First-principles data

crystal & symmetry & method & remark & formation energy per atom [eV per atom] \\
\hline
LaNi$_{3}$ZnAl & #10 & hybrid DFT (HSE06) & - & -0.4 \\
RaSnF6 & R-3 & DFT (r2SCAN) & - & -3.4 \\
As3P & P-3m1 & DFT (LDA) & doubtful: it relaxed to a cell whose proportions differ from the given one's by over 8% & 0.1 \\
VN$_{2}$F$_{4}$ & #2 & r²SCAN+D3(BJ) & - & -2.2 \\
Hf$_{2}$Co & #140 & DFT (r2SCAN) & - & -0.2 \\
Mg$_{5}$OSe$_{4}$ & #119 & DFT (r2SCAN) & - & -1.7 \\
Zn3CdSeS2Te & Cm & PET-OMat-S (machine-learned potential) & - & -0.6 \\
HgZn$_{5}$S$_{4}$Te$_{2}$ & #8 & PBEsol+D3 & doubtful: it includes the strain energy of another functional's geometry & -0.5 \\
Ca6S5Se & C2/m & DFT (LDA) & doubtful: it includes the strain energy of another functional's geometry & -2.3 \\
In$_{7}$As$_{2}$Sb$_{5}$ & #160 & WC & doubtful: it includes the strain energy of another functional's geometry & -0.1 \\
Mg$_{5}$HgO$_{6}$ & #164 & DFT (LDA) & doubtful: it includes the strain energy of another functional's geometry & -2.4 \\
AgTl$_{4}$AlSe$_{8}$ & #111 & r²SCAN+SOC & - & -0.4 \\
MgZn$_{2}$Cl$_{6}$ & #12 & HSE06+D3(BJ) & - & -1.6 \\
Cu$_{6}$SnSb & #225 & DFT (r2SCAN) & - & 0.1 \\
Rb$_{6}$OTe$_{2}$ & #164 & DFT (r2SCAN) & - & -1.2 \\
CuZn$_{2}$AlSe$_{4}$ & #121 & optB88-vdW & doubtful: it includes the strain energy of another functional's geometry & -0.7 \\
In2Al4P3Bi3 & P3m1 & r²SCAN+SOC & doubtful: it includes the strain energy of another functional's geometry & -0.2 \\
HfNbInAl & #99 & hybrid DFT (HSE06) & - & -0.3 \\
MgPo & F-43m & DFT (r2SCAN) & - & -0.8 \\
BaPbSn$_{2}$F$_{8}$ & #44 & SevenNet-0 (machine-learned potential) & - & -2.7 \\
K$_{2}$ScSbTe$_{4}$ & #10 & DFT (r2SCAN) & - & -1.1 \\
FeIr$_{4}$ & #166 & SevenNet-l3i5 (machine-learned potential) & - & 0.0 \\
TaRh & #62 & r²SCAN+SOC & - & -0.5 \\
GeZr$_{4}$S$_{3}$Se$_{7}$ & #156 & DFT (LDA) & doubtful: it includes the strain energy of another functional's geometry & -1.2 \\